Formula; Symmetry; System; Theory; Remark; Result
ZrGe; Pnma; Hf substituting for Zr, 1 in 16; r2SCAN+SOC; doubtful: the average over energy may be far from the value at the Fermi level itself, and can even change the other way; density of states within about 0.4 eV of the Fermi energy 0.287 states/eV per atom
tetragonal scandium rhodium platinum boride (ScRh2PtB); P4/mmm, no. 123; neutral antisite platinum on the rhodium sublattice (Pt_Rh), periodic cell with 30 atoms; DFT (PBEsol); -; density of states within about 0.4 eV of the Fermi energy 0.361 states/eV per atom
La2Cu3Ga4Al; P-4m2; neutral Cu vacancy (4-fold site), 30-atom cell; DFT (PBEsol); -; density of states within about 0.4 eV of the Fermi energy 0.493 states/eV per atom
In7Sn2; P-31m; -; DFT (PBEsol); doubtful; density of states within about 0.4 eV of the Fermi energy 0.468 states/eV per atom
orthorhombic V4Ni2Pd intermetallic; Cmmm, no. 65; -; mBEEF; -; density of states within about 0.4 eV of the Fermi energy 1.054 states/eV per atom
tetragonal lanthanum copper fluoride (LaCu2F8); I422, no. 97; neutral copper vacancy defect (v_Cu), periodic cell with 33 atoms; HSE06 hybrid DFT; -; "density of states within about 0.4 eV of the Fermi energy 0.165 states/eV per atom; net μ_spin per cell 0.000 μB; largest atomic spin magnetic moment 0.073 μB"
NiAu2Zn; P4/mmm; -; DFT (PBEsol); doubtful; density of states within about 0.4 eV of the Fermi energy 0.430 states/eV per atom
cubic Ag7Sn intermetallic; Fm-3m, no. 225; neutral antisite silver on the tin sublattice (Ag_Sn), periodic cell with 32 atoms; HSE06 hybrid DFT; doubtful; density of states within about 0.4 eV of the Fermi energy 0.221 states/eV per atom
rock-salt InN; -; niobium dopant on an indium site (Nb_In), 1 in every 16 substituted; DFT (PBEsol); -; density of states within about 0.4 eV of the Fermi energy 0.211 states/eV per atom
hexagonal Pt2SnBi intermetallic; P-6m2, no. 187; -; r2SCAN+D3(BJ); -; density of states within about 0.4 eV of the Fermi energy 0.396 states/eV per atom
triclinic Ca3Mg7In4 intermetallic; P-1, no. 2; neutral hydrogen interstitial (H_i), periodic cell with 28 atoms; r2SCAN meta-GGA; -; density of states within about 0.4 eV of the Fermi energy 0.411 states/eV per atom
orthorhombic Y3Rh intermetallic; Pnma, no. 62; -; r2SCAN meta-GGA; -; density of states within about 0.4 eV of the Fermi energy 1.048 states/eV per atom